Crystal	System	Functional	Remark	Result
aqueous [Zn(H2P2O7)(H2O)4]	octahedral, singlet, ligand bound by 2 phosphoryl O, protonated at phosphoryl O ×2; ligand, in any protonation state: pyrophosphate	B3LYP-D4/C-PCM with no outer waters	-	O-H bond length of the most positive H 0.974 Å; zero-point energy 396.3 kJ/mol; coordination number of Zn 6
unsupported 8-cation-layer ZrO2 (-101) slab cleaved from the monoclinic P21/c phase	HCl coverage of 3 per 35 Å² on each side	r²SCAN+rVV10	not checked against measurements	mean cation Bader charge in cation layer 1 (counted from the surface, mean of both faces) 2.61 e; mean cation Bader charge in cation layer 2 (counted from the surface, mean of both faces) 2.67 e; mean cation Bader charge in cation layer 3 (counted from the surface, mean of both faces) 2.67 e; mean cation Bader charge in cation layer 4 (counted from the surface, mean of both faces) 2.67 e
dissociation of adsorbed CCCCC into adsorbed CCC and C2 on the Si-terminated (112) surface of tetragonal MoSi2	-	harmonic transition-state theory on rev-vdW-DF2	this method missed its lab check on barriers; the surface itself rearranges	log10 of the forward rate constant in s⁻¹ (200 °C) -7.5; log10 of the forward rate constant in s⁻¹ (300 °C) -3.8; log10 of the forward rate constant in s⁻¹ (400 °C) -1.2; log10 of the backward rate constant in s⁻¹ (300 °C, per site at unit coverages) 2.1
an extra K atom in amorphous Na2Si2O5	charge +1, mean over cells	r²SCAN+rVV10 on r²SCAN geometries	not checked against measurements; a learned potential made the glass	barrier to migrate 10 Å from its lowest site 1.07 eV
the aqueous conversion of [Ta(C2H6O7P2)(OH)3(H2O)] (octahedral, singlet, ligand bound by 2 phosphoryl O, protonated at alcohol O and phosphoryl O ×2) to [Ta(C2H6O7P2)(OH)3(H2O)2] (octahedral, singlet, ligand bound by 1 phosphoryl O, protonated at alcohol O and phosphoryl O ×2)	balanced by liquid water; ligand, in any protonation state: 1-hydroxyethane-1,1-diphosphonate	PBE0-D3(BJ)/SMD//B3LYP-D4 with no outer waters	not checked against measurements	standard Gibbs energy change at 25 °C 20.5 kJ/mol
interstitial hydrogen in amorphous indium gallium oxide (In:Ga = 1:1)	site-averaged, Fermi level at the conduction band minimum (n-type limit), ½H2 reference	HSE06	a learned potential made the glass; not checked against measurements; some of its traps are shallow in r2SCAN, and may ionise in a larger cell	formation energy (charge -1) 0.75 eV
amorphous InGaZnO4 generated with a cooling rate of 3 K/ps	O atom (neighbours Ga at 1.82 Å (which has 4 O), Zn at 1.91 Å (4 O), Ga at 1.92 Å (4 O); 2.49 Å from the defect) at interstitial H (charge -1; as H on metal; nearest metals Zn at 1.7 Å, Ga at 1.8 Å, Ga at 3.0 Å, Zn at 3.3 Å and Ga at 3.3 Å)	HSE06 ΔSCF on r²SCAN geometries	not checked against measurements; a learned potential made the glass; usually not the lowest form at this charge; includes a lasting rearrangement of the glass; without the cell's charged background, about 0.2 eV higher per unit of positive charge	core-level O 1s binding-energy shift (relative to its element's mean in the defect-free film) -0.05 eV
wurtzite Ga0.75Sc0.25N alloyed with In at 8.33% of the cation sites	σ = 0, Ga32Sc12In4N48 SQS (one configuration), lowest path found for P reversal of 48 f.u., no constraint on the path	r²SCAN+rVV10	not checked against measurements	switching barrier 90.3 meV per formula unit